1. WS2, sheet: GGA-PBE conduction band minimum below the vacuum level 3.73 eV